DFT results

According to PBEsol, rutile-structured TiO2 ((101) film, strain ratio ε/ε_coherent = 25% on SnO2, SG P1) (remark: not checked against measurements; its symmetry isn't settled; a negative frequency is imaginary) has a lowest optical phonon frequency at q = 0 (24-atom cell, no non-analytic correction) of -2 1/cm and a maximum zone-center optical frequency ω_max for the 24-atom cell excluding LO-TO splitting of 781 1/cm.

At the PBEsol level, anatase TiO2 with 2 La for Ti and 2 F for O in 8 formula units (lowest arrangement found, stress-free, space group P-1) (remark: not checked against measurements; the anatase cell is partly reconstructed) shows a lowest optical phonon frequency at q = 0 (24-atom cell, no non-analytic correction) of 39 1/cm and a maximum zone-center optical frequency ω_max for the 24-atom cell excluding LO-TO splitting of 810 1/cm.

At the PBEsol level, rutile TiO2 ((001) film at +2% biaxial strain, space group I-4) (remark: not checked against measurements) shows a lowest optical phonon frequency at q = 0 (24-atom cell, no non-analytic correction) of 26 1/cm and a maximum zone-center optical frequency ω_max for the 24-atom cell excluding LO-TO splitting of 772 1/cm.

At the PBEsol level, perovskite-phase SrTiO3 with 2 niobium substituted for titanium and 1 strontium vacancy for every 4 formula units (most stable of the configurations tested, unstressed, C2 space group) (remark: not checked against measurements) shows a lowest optical phonon frequency at q = 0 (19-atom cell, no non-analytic correction) of 31 1/cm and a maximum zone-center optical frequency ω_max for the 19-atom cell excluding LO-TO splitting of 869 1/cm.

According to PBEsol, Mg-doped anatase TiO2 with 2 Mg substituting for Ti and 2 oxygen vacancies per 8 formula units (most stable of the configurations tested, unstressed, P21 space group) (remark: not checked against measurements; the anatase cell is probably only metastable; the anatase cell is partly reconstructed) has a lowest optical phonon frequency at q = 0 (22-atom cell, no non-analytic correction) of 76 1/cm and a maximum zone-center optical frequency ω_max for the 22-atom cell excluding LO-TO splitting of 947 1/cm.

At the PBEsol level, rock-salt-structured MgO with Mg-site Be substitution (2 in 16 f.u.) (one quasi-random supercell, (001)-oriented film, +1% epitaxial strain, P1 symmetry) (remark: not checked against measurements) shows a lowest optical phonon frequency at q = 0 (32-atom cell, no non-analytic correction) of 191 1/cm and a maximum zone-center optical frequency ω_max for the 32-atom cell excluding LO-TO splitting of 852 1/cm.

At the PBEsol level, Ge-doped anatase TiO2 (4 Ge replacing Ti per 8 f.u.) (one special quasirandom structure, stress-free, space group P2221) (remark: not checked against measurements) shows a lowest optical phonon frequency at q = 0 (24-atom cell, no non-analytic correction) of 74 1/cm and a maximum zone-center optical frequency ω_max for the 24-atom cell excluding LO-TO splitting of 812 1/cm.

According to PBEsol, rutile-structured TiO2 with Ti-site Hf substitution (6 in 8 f.u.) (Cm (No. 8), one SQS, σ_ij = 0) (remark: not checked against measurements) has a lowest optical phonon frequency at q = 0 (24-atom cell, no non-analytic correction) of 57 1/cm and a maximum zone-center optical frequency ω_max for the 24-atom cell excluding LO-TO splitting of 805 1/cm.

At the PBEsol level, a rutile TiO2 supercell (8 formula units) containing 1 oxygen vacancy and 2 Al substituting for Ti (lowest arrangement found, (101) film strained 50% of the way to the lattice of IrO2, space group P1) (remark: not checked against measurements) shows a lowest optical phonon frequency at q = 0 (23-atom cell, no non-analytic correction) of 92 1/cm and a maximum zone-center optical frequency ω_max for the 23-atom cell excluding LO-TO splitting of 851 1/cm.

At the PBEsol level, a rutile TiO2 supercell (16 formula units) containing 1 oxygen vacancy and 2 B substituting for Ti (most stable of the configurations tested, unstressed, P1 space group) (remark: not checked against measurements) shows a lowest optical phonon frequency at q = 0 (47-atom cell, no non-analytic correction) of 80 1/cm and a maximum zone-center optical frequency ω_max for the 47-atom cell excluding LO-TO splitting of 1180 1/cm.

According to PBEsol, rock-salt-structured MgO with Mg-site Be substitution (2 in 16 f.u.) (1 SQS cell, sp. gr. P1, (001) epi film fully strained on TiN) (remark: not checked against measurements) has a lowest optical phonon frequency at q = 0 (32-atom cell, no non-analytic correction) of 195 1/cm and a maximum zone-center optical frequency ω_max for the 32-atom cell excluding LO-TO splitting of 846 1/cm.

According to PBEsol, rutile TiO2 with 1 Ti replaced by B and 1 by Ta in a supercell of 8 formula units (most stable of the configurations tested, unstressed, P1 space group) (remark: not checked against measurements) has a lowest optical phonon frequency at q = 0 (24-atom cell, no non-analytic correction) of 61 1/cm and a maximum zone-center optical frequency ω_max for the 24-atom cell excluding LO-TO splitting of 1182 1/cm.

At the PBEsol level, anatase-phase TiO2 with 1 Ba substituted for Ti and 2 H inserted interstitially in a cell of 16 formula units (most stable of the configurations tested, unstressed, C2 space group) (remark: not checked against measurements) shows a lowest optical phonon frequency at q = 0 (50-atom cell, no non-analytic correction) of 41 1/cm and a maximum zone-center optical frequency ω_max for the 50-atom cell excluding LO-TO splitting of 3442 1/cm.

At the PBEsol level, Sr4Ti3O10 (Ruddlesden-Popper) ((001) film at -1% biaxial strain, space group Cmce) (remark: not checked against measurements) shows a lowest optical phonon frequency at q = 0 (34-atom cell, no non-analytic correction) of 63 1/cm and a maximum zone-center optical frequency ω_max for the 34-atom cell excluding LO-TO splitting of 837 1/cm.

At the PBEsol level, the perovskite compound CaHfO3 (orthorhombic Pnma, zero stress) (remark: not checked against measurements) shows a lowest optical phonon frequency at q = 0 (20-atom cell, no non-analytic correction) of 83 1/cm and a maximum zone-center optical frequency ω_max for the 20-atom cell excluding LO-TO splitting of 790 1/cm.

According to PBEsol, rutile-structured TiO2 with Ti-site Ge substitution (1 in 16 f.u.) (stress-free, space group Fmmm) (remark: not checked against measurements) has a lowest optical phonon frequency at q = 0 (48-atom cell, no non-analytic correction) of 49 1/cm and a maximum zone-center optical frequency ω_max for the 48-atom cell excluding LO-TO splitting of 797 1/cm.

According to PBEsol, a perovskite-type SrTiO3/CaTiO3 superlattice with (110) interfaces (periodic 1/1 stack of cation planes, vanishing stress tensor, sp. gr. P42mc) (remark: not checked against measurements) has a lowest optical phonon frequency at q = 0 (40-atom cell, no non-analytic correction) of 93 1/cm and a maximum zone-center optical frequency ω_max for the 40-atom cell excluding LO-TO splitting of 805 1/cm.

According to PBEsol, a (001) superlattice of rutile TiO2 and SiO2 (7 and 1 cation planes in turn, stress-free, space group C2/m) (remark: not checked against measurements) has a lowest optical phonon frequency at q = 0 (24-atom cell, no non-analytic correction) of 76 1/cm and a maximum zone-center optical frequency ω_max for the 24-atom cell excluding LO-TO splitting of 810 1/cm.

At the PBEsol level, (La, Sc) co-substituted perovskite SrTiO3 (4 La on Sr sites and 4 Sc on Ti sites per 8 formula units) (one special quasirandom structure, stress-free, space group P1) (remark: not checked against measurements) shows a lowest optical phonon frequency at q = 0 (40-atom cell, no non-analytic correction) of 64 1/cm and a maximum zone-center optical frequency ω_max for the 40-atom cell excluding LO-TO splitting of 752 1/cm.

According to PBEsol, the perovskite compound SrZrO3 (orthorhombic Pnma, zero stress) (remark: not checked against measurements) has a lowest optical phonon frequency at q = 0 (20-atom cell, no non-analytic correction) of 93 1/cm and a maximum zone-center optical frequency ω_max for the 20-atom cell excluding LO-TO splitting of 776 1/cm.

According to PBEsol, Sr2TiO4:La,Al (RP structure, 1 La_Sr and 1 Al_Ti per 4 f.u.) (energetically preferred among the configurations studied, mechanically free, space group No. 25 (Pmm2)) (remark: not checked against measurements) has a lowest optical phonon frequency at q = 0 (28-atom cell, no non-analytic correction) of 28 1/cm and a maximum zone-center optical frequency ω_max for the 28-atom cell excluding LO-TO splitting of 840 1/cm.

According to PBEsol, Sc-doped anatase TiO2 with 4 Sc substituting for Ti and 2 oxygen vacancies per 8 formula units (minimum-energy configuration among those examined, no residual stress, sp. gr. C2/m) (remark: not checked against measurements; the anatase cell is partly reconstructed) has a lowest optical phonon frequency at q = 0 (22-atom cell, no non-analytic correction) of 75 1/cm and a maximum zone-center optical frequency ω_max for the 22-atom cell excluding LO-TO splitting of 954 1/cm.

According to PBEsol, a (100) superlattice of rutile TiO2 and SnO2 (2 and 1 cation planes in turn, stress-free, space group Pnn2) (remark: not checked against measurements; the rutile cell can't hold a distortion that may lower it) has a lowest optical phonon frequency at q = 0 (36-atom cell, no non-analytic correction) of 75 1/cm and a maximum zone-center optical frequency ω_max for the 36-atom cell excluding LO-TO splitting of 788 1/cm.

According to PBEsol, perovskite SrTiO3 with 1 La for Sr and 1 Ga for Ti in 8 formula units (one quasi-random cell, stress-free, space group P1) (remark: not checked against measurements) has a lowest optical phonon frequency at q = 0 (40-atom cell, no non-analytic correction) of 32 1/cm and a maximum zone-center optical frequency ω_max for the 40-atom cell excluding LO-TO splitting of 810 1/cm.